DFT results

Calculations on K3ClBr2 (space group P-3m1) with HSE yield a mass density of 2.453 g/cm³, an average nearest-neighbor distance of 3.263 Å, a lattice parameter a of 4.635 Å, a cell parameter along the c axis of 11.37 Å and an average K-site bond length (6 nearest neighbors) of 3.280 Å.

With MACE-MPA-0 (machine-learned potential), we obtain for PtTiGeSi (space group P4mm) a G_VRH of 46.29 GPa, a VRH Young's modulus of 124.2 GPa, an elastic stiffness coefficient c11 of 137.8 GPa, an elastic stiffness coefficient c12 of 113.3 GPa, an elastic stiffness coefficient c13 of 109.4 GPa and an elastic stiffness coefficient c33 of 298.3 GPa.

Calculations on C54 RuAl2 (+1.2% [010] uniaxial strain) with AM05 yield an elastic strain energy of 1.883 meV atom⁻¹ and a stress along the uniaxial loading direction (positive for tension) of 3.654 GPa.

Calculations on CuPTe3 (space group P42/mnm) with GGA-PBEsol yield a mass density of 6.014 g/cm³, an average nearest-neighbor distance of 2.534 Å, a lattice parameter a of 5.611 Å, a cell parameter along the c axis of 16.74 Å and an average distance from the Te site to the atoms in its nearest-neighbour shell of 2.566 Å.